Simulation summary

[r²SCAN] Mn6Co5Ru (Immm, No. 71): shortest Mn–Co distance = 2.46 Å, shortest Mn–Ru distance = 2.52 Å
[r²SCAN] YAg8Ga4 (I4/mmm, No. 139): nearest-neighbour spacing d(Ga–Ga) = 2.65 Å, shortest Ag–Ga distance = 2.69 Å, shortest Y–Ag distance = 3.23 Å
[r2SCAN+U] Li2Cr(AsO4)(CO3) (P21/m): shortest C–O distance = 1.25 Å, shortest As–O distance = 1.67 Å, shortest Cr–O distance = 1.95 Å, shortest Li–O distance = 2.00 Å
[r²SCAN] gamma-Ir2Zn11: shortest Ir–Zn distance = 2.58 Å, nearest-neighbour spacing d(Zn–Zn) = 2.58 Å
[r²SCAN] V2CoIrSi2 (Pm, No. 6): shortest V–Co distance = 2.29 Å, shortest Co–Si distance = 2.32 Å, shortest Ir–Si distance = 2.43 Å, shortest V–Ir distance = 2.43 Å
[r²SCAN] MgCuGa (Imma, No. 74): shortest Cu–Ga distance = 2.52 Å, shortest Mg–Cu distance = 2.87 Å
[r²SCAN] ScMgAuGa (F-43m, No. 216): shortest Mg–Au distance = 2.87 Å, shortest Sc–Au distance = 2.87 Å, shortest Sc–Ga distance = 2.87 Å
[r2SCAN+rVV10] Dy2CBrCl (P3m1, No. 156): shortest Dy–C distance = 2.52 Å, shortest Dy–Cl distance = 2.75 Å, shortest Dy–Br distance = 2.88 Å
[r²SCAN] Ca2BiAlO6 (P21/c, No. 14): shortest Al–O distance = 1.93 Å, shortest Bi–O distance = 2.09 Å, shortest Ca–O distance = 2.33 Å
[r²SCAN] LaPd6Bi (P4/mmm, No. 123): shortest Pd–Bi distance = 2.89 Å, nearest-neighbour spacing d(Pd–Pd) = 2.89 Å, shortest La–Pd distance = 2.95 Å
[r²SCAN] Ca3Rh2Pt2Ge4 (Immm, No. 71): nearest-neighbour spacing d(Ge–Ge) = 2.42 Å, shortest Pt–Ge distance = 2.44 Å, shortest Rh–Ge distance = 2.44 Å, shortest Ca–Pt distance = 3.17 Å, shortest Ca–Ge distance = 3.18 Å
[r²SCAN] MgPd5Sb (P4/mmm, No. 123): shortest Pd–Sb distance = 2.64 Å, shortest Mg–Pd distance = 2.79 Å, nearest-neighbour spacing d(Pd–Pd) = 2.79 Å
[r²SCAN] Hf5Ti (Imm2, No. 44): shortest Hf–Ti distance = 2.79 Å, nearest-neighbour spacing d(Hf–Hf) = 2.87 Å
[r²SCAN] Y2NbRu5B2 (P4/mbm): shortest Ru–B distance = 2.25 Å, shortest Nb–Ru distance = 2.70 Å, shortest Y–B distance = 2.79 Å
[r²SCAN] Ni8AlB2 (C2/m, No. 12): shortest Ni–B distance = 2.02 Å, shortest Ni–Al distance = 2.35 Å
[r2SCAN+rVV10] TlGdAgTe3 (Cmcm, No. 63): shortest Ag–Te distance = 2.77 Å, shortest Gd–Te distance = 3.09 Å, shortest Tl–Te distance = 3.43 Å
[r²SCAN] Sr3Zn9Al2 (Immm): nearest-neighbour spacing d(Zn–Zn) = 2.59 Å, shortest Zn–Al distance = 2.65 Å, shortest Sr–Zn distance = 3.15 Å
[r²SCAN] SrNi4As3 (P4/mmm, No. 123): shortest Ni–As distance = 2.33 Å, shortest Sr–As distance = 3.27 Å
[r²SCAN] BaMgGa2Al (I-4m2, No. 119): nearest-neighbour spacing d(Ga–Ga) = 2.66 Å, shortest Ga–Al distance = 2.76 Å, shortest Mg–Ga distance = 2.76 Å, shortest Ba–Ga distance = 3.48 Å
[r²SCAN] Sr4IrGa (C2/c, No. 15): shortest Sr–Ir distance = 3.02 Å, shortest Sr–Ga distance = 3.35 Å
[r2SCAN+rVV10] C18H17N3OS (P-1, No. 2): shortest H–N distance = 1.03 Å, shortest C–H distance = 1.08 Å, shortest C–O distance = 1.23 Å, shortest C–N distance = 1.31 Å, nearest-neighbour spacing d(C–C) = 1.39 Å, shortest C–S distance = 1.72 Å
[r2SCAN+U] Cs3KPu2Br9 (P-1, No. 2): shortest Pu–Br distance = 2.88 Å, shortest K–Br distance = 3.10 Å, shortest Cs–Br distance = 3.77 Å
[r²SCAN] Hf2As2TeS (Imm2, No. 44): nearest-neighbour spacing d(As–As) = 2.53 Å, shortest Hf–S distance = 2.68 Å, shortest Hf–As distance = 2.80 Å, shortest Hf–Te distance = 2.83 Å
[r²SCAN] Ir8Pd (I4/mmm): nearest-neighbour spacing d(Ir–Ir) = 2.66 Å, shortest Ir–Pd distance = 2.74 Å
[r2SCAN+rVV10] C8H13NO3 (P-1, No. 2): shortest H–O distance = 1.01 Å, shortest C–H distance = 1.09 Å, shortest C–O distance = 1.23 Å, shortest C–N distance = 1.28 Å
[r²SCAN] HfRhPdPt (Pmmm, No. 47): shortest Hf–Rh distance = 2.78 Å, shortest Pd–Pt distance = 2.78 Å
[r2SCAN+rVV10] C15H10ClNO4S (P-1, No. 2): shortest C–Cl distance = 1.73 Å
[r²SCAN] NaPuSiS4 (P-1, No. 2): shortest Si–S distance = 2.09 Å, shortest Pu–S distance = 2.79 Å, shortest Na–S distance = 2.92 Å
[r2SCAN+rVV10] C6H9Cl3O3 (P21, No. 4): shortest H–O distance = 0.98 Å, shortest C–H distance = 1.09 Å, shortest C–O distance = 1.21 Å, nearest-neighbour spacing d(C–C) = 1.51 Å, shortest C–Cl distance = 1.77 Å
[r²SCAN] Pt12ZnGa3 (P4/mmm, No. 123): shortest Pt–Ga distance = 2.74 Å, nearest-neighbour spacing d(Pt–Pt) = 2.76 Å, shortest Pt–Zn distance = 2.76 Å
[r²SCAN] Sc5Sn3 (P63/mcm, No. 193): shortest Sc–Sn distance = 2.89 Å
[r2SCAN+rVV10] La8GaBi5 (I-4, No. 82): shortest La–Ga distance = 3.10 Å, shortest La–Bi distance = 3.25 Å